When P4SiSnZn2 [I-4] is calculated with r²SCAN, the r2SCAN-BTE κl ∥ a at 300 K is 28.68 W/m·K, the κph(300 K) parallel to b from the Peierls–Boltzmann equation at the r²SCAN level is 28.68 W/m·K, the κph ∥ c (300 K, BTE, r2SCAN) is 25.62 W/m·K, the phonon mean free path at 50% cumulative lattice thermal conductivity at 300 K (BTE, r2SCAN) is 490.7 nm, the Tr(κL)/3 of the isotopically pure material at 300 K (BTE, r2SCAN functional) is 29.15 W/m·K and the four-phonon contribution to the total scattering rate of heat-carrying phonons at 300 K (BTE, r2SCAN) is 8.1 %.
When Ba4OF6 [P42/nmc] is calculated with r²SCAN, the r2SCAN-BTE κl ∥ a at 300 K is 4.31 W/m·K, the κph(300 K) parallel to b from the Peierls–Boltzmann equation at the r²SCAN level is 4.31 W/m·K, the κph ∥ c (300 K, BTE, r2SCAN) is 3.71 W/m·K, the phonon mean free path at 50% cumulative lattice thermal conductivity at 300 K (BTE, r2SCAN) is 53.7 nm, the Tr(κL)/3 of the isotopically pure material at 300 K (BTE, r2SCAN functional) is 4.12 W/m·K and the four-phonon contribution to the total scattering rate of heat-carrying phonons at 300 K (r2SCAN) is 5.87 %.
When LiScSiO4 [Pnma] is calculated with r²SCAN, the r2SCAN-BTE κl ∥ a at 300 K is 4.00 W/m·K, the κph(300 K) parallel to b from the Peierls–Boltzmann equation at the r²SCAN level is 5.48 W/m·K, the κph ∥ c (300 K, BTE, r2SCAN) is 4.91 W/m·K, the phonon mean free path at 50% cumulative lattice thermal conductivity at 300 K (BTE, r2SCAN) is 27.3 nm, the Tr(κL)/3 of the isotopically pure material at 300 K (BTE, r2SCAN functional) is 4.83 W/m·K and the four-phonon contribution to the total scattering rate of heat-carrying phonons at 300 K (BTE, r2SCAN) is 10.7 %.
We ran r2SCAN+rVV10 on Cd4Te3Se [Pmm2] and found that its r2SCAN-BTE κl ∥ a at 300 K is 3.88 W/m·K, its κph(300 K) parallel to b from the Peierls–Boltzmann equation at the r²SCAN level is 3.54 W/m·K, its κph ∥ c (300 K, BTE, r2SCAN) is 3.79 W/m·K, its phonon mean free path at 50% cumulative lattice thermal conductivity at 300 K (BTE, r2SCAN) is 142.8 nm, its Tr(κL)/3 of the isotopically pure material at 300 K (BTE, r2SCAN functional) is 3.77 W/m·K and its four-phonon contribution to the total scattering rate of heat-carrying phonons at 300 K (BTE, r2SCAN) is 29.5 %.
We ran r²SCAN on AgLa4Te3 [P2/c] (remark: without scattering by electrons; metallic, and in good metals electrons carry most of the heat; the lattice part leaves out scattering by electrons, so may be too high) and found that its r2SCAN-BTE κl ∥ a at 300 K is 8.19 W/m·K, its κph(300 K) parallel to b from the Peierls–Boltzmann equation at the r²SCAN level is 7.61 W/m·K, its κph ∥ c (300 K, BTE, r2SCAN) is 7.55 W/m·K, its Tr(κL)/3 of the isotopically pure material at 300 K (BTE, r2SCAN functional) is 7.95 W/m·K and its largest eigenvalue of κ_lat (r2SCAN, phonon BTE, T = 300 K) is 8.40 W/m·K.
We ran r²SCAN on CdCu2GeS3Se [Cm] and found that its r2SCAN-BTE κl ∥ a at 300 K is 4.62 W/m·K, its κph(300 K) parallel to b from the Peierls–Boltzmann equation at the r²SCAN level is 4.33 W/m·K, its κph ∥ c (300 K, BTE, r2SCAN) is 3.85 W/m·K, its phonon mean free path at 50% cumulative lattice thermal conductivity at 300 K (BTE, r2SCAN) is 134.2 nm, its Tr(κL)/3 of the isotopically pure material at 300 K (BTE, r2SCAN functional) is 4.17 W/m·K and its four-phonon contribution to the total scattering rate of heat-carrying phonons at 300 K (BTE, r2SCAN) is 14.6 %.
When Cd3S2Se [Fdd2] is calculated with r2SCAN+rVV10, the r2SCAN-BTE κl ∥ a at 300 K is 4.29 W/m·K, the κph(300 K) parallel to b from the Peierls–Boltzmann equation at the r²SCAN level is 4.08 W/m·K, the κph ∥ c (300 K, BTE, r2SCAN) is 4.43 W/m·K, the phonon mean free path at 50% cumulative lattice thermal conductivity at 300 K (BTE, r2SCAN) is 120.2 nm, the Tr(κL)/3 of the isotopically pure material at 300 K (BTE, r2SCAN functional) is 4.32 W/m·K and the four-phonon contribution to the total scattering rate of heat-carrying phonons at 300 K (BTE, r2SCAN) is 32.1 %.
When Al2C3N6 [R-3c] is calculated with r²SCAN, the r2SCAN-BTE κl ∥ a at 300 K is 12.83 W/m·K, the κph(300 K) parallel to b from the Peierls–Boltzmann equation at the r²SCAN level is 12.83 W/m·K, the κph ∥ c (300 K, BTE, r2SCAN) is 19.02 W/m·K, the phonon mean free path at 50% cumulative lattice thermal conductivity at 300 K (BTE, r2SCAN) is 30.7 nm, the Tr(κL)/3 of the isotopically pure material at 300 K (BTE, r2SCAN functional) is 14.90 W/m·K and the four-phonon contribution to the total scattering rate of heat-carrying phonons at 300 K (BTE, r2SCAN) is 14.2 %.
We ran r²SCAN on monoclinic HfO2 [P21/c] and found that its r2SCAN-BTE κl ∥ a at 300 K is 12.27 W/m·K, its κph(300 K) parallel to b from the Peierls–Boltzmann equation at the r²SCAN level is 13.83 W/m·K, its κph ∥ c (300 K, BTE, r2SCAN) is 10.59 W/m·K, its phonon mean free path at 50% cumulative lattice thermal conductivity at 300 K (BTE, r2SCAN) is 38.3 nm, its Tr(κL)/3 of the isotopically pure material at 300 K (BTE, r2SCAN functional) is 12.38 W/m·K and its four-phonon contribution to the total scattering rate of heat-carrying phonons at 300 K (BTE, r2SCAN) is 3.0 %. Measurements on it find a thermal conductivity of 1.14 W/(m K) (monoclinic).
We ran r2SCAN+rVV10 on CaCdSe4Zn2 [I-4] and found that its r2SCAN-BTE κl ∥ a at 300 K is 2.06 W/m·K, its κph(300 K) parallel to b from the Peierls–Boltzmann equation at the r²SCAN level is 2.06 W/m·K, its κph ∥ c (300 K, BTE, r2SCAN) is 1.64 W/m·K, its phonon mean free path at 50% cumulative lattice thermal conductivity at 300 K (BTE, r2SCAN) is 12.0 nm, its Tr(κL)/3 of the isotopically pure material at 300 K (BTE, r2SCAN functional) is 1.94 W/m·K and its four-phonon contribution to the total scattering rate of heat-carrying phonons at 300 K (BTE, r2SCAN) is 15.5 %.
When BrLaO2Sr [Cmcm] is calculated with r²SCAN, the r2SCAN-BTE κl ∥ a at 300 K is 2.06 W/m·K, the κph(300 K) parallel to b from the Peierls–Boltzmann equation at the r²SCAN level is 0.48 W/m·K, the κph ∥ c (300 K, BTE, r2SCAN) is 2.73 W/m·K, the phonon mean free path at 50% cumulative lattice thermal conductivity at 300 K (BTE, r2SCAN) is 2.8 nm, the Tr(κL)/3 of the isotopically pure material at 300 K (BTE, r2SCAN functional) is 1.76 W/m·K and the four-phonon contribution to the total scattering rate of heat-carrying phonons at 300 K (BTE, r2SCAN) is 18.0 %.
When Si2Te3 [P-31m] is calculated with r2SCAN+rVV10 (remark: without scattering by electrons), the r2SCAN-BTE κl ∥ a at 300 K is 4.55 W/m·K, the κph(300 K) parallel to b from the Peierls–Boltzmann equation at the r²SCAN level is 4.55 W/m·K, the κph ∥ c (300 K, BTE, r2SCAN) is 0.99 W/m·K, the Tr(κL)/3 of the isotopically pure material at 300 K (BTE, r2SCAN functional) is 3.40 W/m·K and the largest eigenvalue of κ_lat (r2SCAN, phonon BTE, T = 300 K) is 4.55 W/m·K.
When N2NbY [P63/mmc] is calculated with r²SCAN (remark: without scattering by electrons), the r2SCAN-BTE κl ∥ a at 300 K is 96.28 W/m·K, the κph(300 K) parallel to b from the Peierls–Boltzmann equation at the r²SCAN level is 96.28 W/m·K, the κph ∥ c (300 K, BTE, r2SCAN) is 58.78 W/m·K, the Tr(κL)/3 of the isotopically pure material at 300 K (BTE, r2SCAN functional) is 83.81 W/m·K and the largest eigenvalue of κ_lat (r2SCAN, phonon BTE, T = 300 K) is 96.28 W/m·K.
We ran r²SCAN on CaSnO3 [R-3] and found that its r2SCAN-BTE κl ∥ a at 300 K is 13.82 W/m·K, its κph(300 K) parallel to b from the Peierls–Boltzmann equation at the r²SCAN level is 13.82 W/m·K, its κph ∥ c (300 K, BTE, r2SCAN) is 9.54 W/m·K, its phonon mean free path at 50% cumulative lattice thermal conductivity at 300 K (BTE, r2SCAN) is 74.2 nm, its Tr(κL)/3 of the isotopically pure material at 300 K (BTE, r2SCAN functional) is 12.58 W/m·K and its four-phonon contribution to the total scattering rate of heat-carrying phonons at 300 K (BTE, r2SCAN) is 3.0 %. Measurements on CaSnO3 (Pnma) find a thermal conductivity of 0.0333 W/(cm K) (ceramic, 338.6 K, sample density 5.08 g/cm3, water absorption 0.57%, longitudinal heat flow).
We ran r²SCAN on ErYAl2O6 [Pmc21] and found that its r2SCAN-BTE κl ∥ a at 300 K is 9.41 W/m·K, its κph(300 K) parallel to b from the Peierls–Boltzmann equation at the r²SCAN level is 9.92 W/m·K, its κph ∥ c (300 K, BTE, r2SCAN) is 8.46 W/m·K, its phonon mean free path at 50% cumulative lattice thermal conductivity at 300 K (BTE, r2SCAN) is 94.3 nm, its Tr(κL)/3 of the isotopically pure material at 300 K (BTE, r2SCAN functional) is 9.32 W/m·K and its four-phonon contribution to the total scattering rate of heat-carrying phonons at 300 K (BTE, r2SCAN) is 3.5 %.
When La3AsS6 [Cmc21] is calculated with r2SCAN+rVV10, the r2SCAN-BTE κl ∥ a at 300 K is 1.27 W/m·K, the κph(300 K) parallel to b from the Peierls–Boltzmann equation at the r²SCAN level is 1.35 W/m·K, the κph ∥ c (300 K, BTE, r2SCAN) is 1.33 W/m·K, the phonon mean free path at 50% cumulative lattice thermal conductivity at 300 K (BTE, r2SCAN) is 28.5 nm, the Tr(κL)/3 of the isotopically pure material at 300 K (BTE, r2SCAN functional) is 1.32 W/m·K and the four-phonon contribution to the total scattering rate of heat-carrying phonons at 300 K (BTE, r2SCAN) is 12.3 %.
We ran r²SCAN on ZnAl2O4 spinel [Fd-3m] and found that its r2SCAN-BTE κl ∥ a at 300 K is 29.18 W/m·K, its κph(300 K) parallel to b from the Peierls–Boltzmann equation at the r²SCAN level is 29.18 W/m·K, its κph ∥ c (300 K, BTE, r2SCAN) is 29.18 W/m·K, its phonon mean free path at 50% cumulative lattice thermal conductivity at 300 K (BTE, r2SCAN) is 108.8 nm, its Tr(κL)/3 of the isotopically pure material at 300 K (BTE, r2SCAN functional) is 30.03 W/m·K and its four-phonon contribution to the total scattering rate of heat-carrying phonons at 300 K (BTE, r2SCAN) is 2.8 %. In the lab, it shows a thermal conductivity of 27.3 W/(m K) (ceramic, 97.0% dense, xenon flash).
We ran r²SCAN on Cu2In2S5Zn [Cm] and found that its r2SCAN-BTE κl ∥ a at 300 K is 7.79 W/m·K, its κph(300 K) parallel to b from the Peierls–Boltzmann equation at the r²SCAN level is 8.81 W/m·K, its κph ∥ c (300 K, BTE, r2SCAN) is 7.58 W/m·K, its phonon mean free path at 50% cumulative lattice thermal conductivity at 300 K (BTE, r2SCAN) is 199.7 nm, its Tr(κL)/3 of the isotopically pure material at 300 K (BTE, r2SCAN functional) is 8.12 W/m·K and its four-phonon contribution to the total scattering rate of heat-carrying phonons at 300 K (BTE, r2SCAN) is 19.0 %.
We ran r2SCAN+rVV10 on S2Zr [P-3m1] and found that its r2SCAN-BTE κl ∥ a at 300 K is 16.69 W/m·K, its κph(300 K) parallel to b from the Peierls–Boltzmann equation at the r²SCAN level is 16.69 W/m·K, its κph ∥ c (300 K, BTE, r2SCAN) is 3.46 W/m·K, its phonon mean free path at 50% cumulative lattice thermal conductivity at 300 K (BTE, r2SCAN) is 77.8 nm, its Tr(κL)/3 of the isotopically pure material at 300 K (BTE, r2SCAN functional) is 12.45 W/m·K and its four-phonon contribution to the total scattering rate of heat-carrying phonons at 300 K (BTE, r2SCAN) is 6.8 %. In experiments on S2Zr (P-3m1), the thermal conductivity is 2.22 W/(m K).
When Ba2CeO6Pt [Fm-3m] is calculated with r²SCAN, the r2SCAN-BTE κl ∥ a at 300 K is 5.76 W/m·K, the κph(300 K) parallel to b from the Peierls–Boltzmann equation at the r²SCAN level is 5.76 W/m·K, the κph ∥ c (300 K, BTE, r2SCAN) is 5.76 W/m·K, the phonon mean free path at 50% cumulative lattice thermal conductivity at 300 K (BTE, r2SCAN) is 9.3 nm, the Tr(κL)/3 of the isotopically pure material at 300 K (BTE, r2SCAN functional) is 5.80 W/m·K and the four-phonon contribution to the total scattering rate of heat-carrying phonons at 300 K (BTE, r2SCAN) is 16.5 %.
When YZrO3 [C2] is calculated with r²SCAN, the r2SCAN-BTE κl ∥ a at 300 K is 2.78 W/m·K, the κph(300 K) parallel to b from the Peierls–Boltzmann equation at the r²SCAN level is 2.65 W/m·K, the κph ∥ c (300 K, BTE, r2SCAN) is 2.72 W/m·K, the phonon mean free path at 50% cumulative lattice thermal conductivity at 300 K (BTE, r2SCAN) is 42.1 nm, the Tr(κL)/3 of the isotopically pure material at 300 K (BTE, r2SCAN functional) is 2.66 W/m·K and the four-phonon contribution to the total scattering rate of heat-carrying phonons at 300 K (BTE, r2SCAN) is 13.0 %.
We ran r²SCAN on CaO3Te [R-3] and found that its r2SCAN-BTE κl ∥ a at 300 K is 1.72 W/m·K, its κph(300 K) parallel to b from the Peierls–Boltzmann equation at the r²SCAN level is 1.72 W/m·K, its κph ∥ c (300 K, BTE, r2SCAN) is 2.01 W/m·K, its phonon mean free path at 50% cumulative lattice thermal conductivity at 300 K (BTE, r2SCAN) is 26.3 nm, its Tr(κL)/3 of the isotopically pure material at 300 K (BTE, r2SCAN functional) is 1.82 W/m·K and its four-phonon contribution to the total scattering rate of heat-carrying phonons at 300 K (BTE, r2SCAN) is 14.6 %.
When MnSe [P63mc] is calculated with r²SCAN (remark: without scattering by spins), the r2SCAN-BTE κl ∥ a at 300 K is 8.87 W/m·K, the κph(300 K) parallel to b from the Peierls–Boltzmann equation at the r²SCAN level is 8.87 W/m·K, the κph ∥ c (300 K, BTE, r2SCAN) is 10.28 W/m·K, the Tr(κL)/3 of the isotopically pure material at 300 K (BTE, r2SCAN functional) is 9.48 W/m·K and the largest eigenvalue of κ_lat (r2SCAN, phonon BTE, T = 300 K) is 10.28 W/m·K.
When As2BeGe [I-42d] is calculated with r²SCAN, the r2SCAN-BTE κl ∥ a at 300 K is 46.46 W/m·K, the κph(300 K) parallel to b from the Peierls–Boltzmann equation at the r²SCAN level is 46.46 W/m·K, the κph ∥ c (300 K, BTE, r2SCAN) is 45.25 W/m·K, the phonon mean free path at 50% cumulative lattice thermal conductivity at 300 K (BTE, r2SCAN) is 328.6 nm, the Tr(κL)/3 of the isotopically pure material at 300 K (BTE, r2SCAN functional) is 48.78 W/m·K and the four-phonon contribution to the total scattering rate of heat-carrying phonons at 300 K (r2SCAN) is 6 %.
When AgAl3As2Te2 [P-4m2] is calculated with r²SCAN, the r2SCAN-BTE κl ∥ a at 300 K is 3.82 W/m·K, the κph(300 K) parallel to b from the Peierls–Boltzmann equation at the r²SCAN level is 3.82 W/m·K, the κph ∥ c (300 K, BTE, r2SCAN) is 1.21 W/m·K, the phonon mean free path at 50% cumulative lattice thermal conductivity at 300 K (BTE, r2SCAN) is 16.5 nm, the Tr(κL)/3 of the isotopically pure material at 300 K (BTE, r2SCAN functional) is 2.97 W/m·K and the four-phonon contribution to the total scattering rate of heat-carrying phonons at 300 K (BTE, r2SCAN) is 20.0 %.
When C2Na2Pd [P-3m1] is calculated with r²SCAN, the r2SCAN-BTE κl ∥ a at 300 K is 1.97 W/m·K, the κph(300 K) parallel to b from the Peierls–Boltzmann equation at the r²SCAN level is 1.97 W/m·K, the κph ∥ c (300 K, BTE, r2SCAN) is 13.18 W/m·K, the phonon mean free path at 50% cumulative lattice thermal conductivity at 300 K (BTE, r2SCAN) is 20.4 nm, the Tr(κL)/3 of the isotopically pure material at 300 K (BTE, r2SCAN functional) is 5.77 W/m·K and the four-phonon contribution to the total scattering rate of heat-carrying phonons at 300 K (BTE, r2SCAN) is 20.8 %.
We ran r²SCAN on BrErMoO4 [P-1] and found that its r2SCAN-BTE κl ∥ a at 300 K is 1.33 W/m·K, its κph(300 K) parallel to b from the Peierls–Boltzmann equation at the r²SCAN level is 1.03 W/m·K, its κph ∥ c (300 K, BTE, r2SCAN) is 1.27 W/m·K, its phonon mean free path at 50% cumulative lattice thermal conductivity at 300 K (BTE, r2SCAN) is 10.3 nm, its Tr(κL)/3 of the isotopically pure material at 300 K (BTE, r2SCAN functional) is 1.28 W/m·K and its four-phonon contribution to the total scattering rate of heat-carrying phonons at 300 K (BTE, r2SCAN) is 20.2 %.
When NbO4Si [I41/amd] is calculated with r²SCAN (remark: without scattering by spins), the r2SCAN-BTE κl ∥ a at 300 K is 17.94 W/m·K, the κph(300 K) parallel to b from the Peierls–Boltzmann equation at the r²SCAN level is 17.94 W/m·K, the κph ∥ c (300 K, BTE, r2SCAN) is 27.94 W/m·K, the Tr(κL)/3 of the isotopically pure material at 300 K (BTE, r2SCAN functional) is 21.32 W/m·K and the largest eigenvalue of κ_lat (r2SCAN, phonon BTE, T = 300 K) is 27.94 W/m·K.
We ran r²SCAN on Al2CTe [I-42d] and found that its r2SCAN-BTE κl ∥ a at 300 K is 19.52 W/m·K, its κph(300 K) parallel to b from the Peierls–Boltzmann equation at the r²SCAN level is 19.52 W/m·K, its κph ∥ c (300 K, BTE, r2SCAN) is 22.65 W/m·K, its phonon mean free path at 50% cumulative lattice thermal conductivity at 300 K (BTE, r2SCAN) is 188.0 nm, its Tr(κL)/3 of the isotopically pure material at 300 K (BTE, r2SCAN functional) is 21.84 W/m·K and its four-phonon contribution to the total scattering rate of heat-carrying phonons at 300 K (BTE, r2SCAN) is 3.4 %.
When alpha-NaFeO2-type HfN2Sr is calculated with r²SCAN, the r2SCAN-BTE κl ∥ a at 300 K is 7.68 W/m·K, the κph(300 K) parallel to b from the Peierls–Boltzmann equation at the r²SCAN level is 7.68 W/m·K, the κph ∥ c (300 K, BTE, r2SCAN) is 5.55 W/m·K, the phonon mean free path at 50% cumulative lattice thermal conductivity at 300 K (BTE, r2SCAN) is 10.2 nm, the Tr(κL)/3 of the isotopically pure material at 300 K (BTE, r2SCAN functional) is 7.00 W/m·K and the four-phonon contribution to the total scattering rate of heat-carrying phonons at 300 K (BTE, r2SCAN) is 13.8 %.
When Cd3Mg2Se5 [I-4m2] is calculated with r2SCAN+rVV10, the r2SCAN-BTE κl ∥ a at 300 K is 5.23 W/m·K, the κph(300 K) parallel to b from the Peierls–Boltzmann equation at the r²SCAN level is 5.23 W/m·K, the κph ∥ c (300 K, BTE, r2SCAN) is 3.85 W/m·K, the phonon mean free path at 50% cumulative lattice thermal conductivity at 300 K (BTE, r2SCAN) is 74.4 nm, the Tr(κL)/3 of the isotopically pure material at 300 K (BTE, r2SCAN functional) is 4.88 W/m·K and the four-phonon contribution to the total scattering rate of heat-carrying phonons at 300 K (BTE, r2SCAN) is 23.7 %.
When Gd4Te7 [P-4m2] is calculated with r2SCAN+rVV10 (remark: without scattering by electrons or spins; metallic, and in good metals electrons carry most of the heat; the lattice part leaves out scattering by electrons, so may be too high), the r2SCAN-BTE κl ∥ a at 300 K is 3.32 W/m·K, the κph(300 K) parallel to b from the Peierls–Boltzmann equation at the r²SCAN level is 3.32 W/m·K, the κph ∥ c (300 K, BTE, r2SCAN) is 1.73 W/m·K, the Tr(κL)/3 of the isotopically pure material at 300 K (BTE, r2SCAN functional) is 2.84 W/m·K and the largest eigenvalue of κ_lat (r2SCAN, phonon BTE, T = 300 K) is 3.32 W/m·K.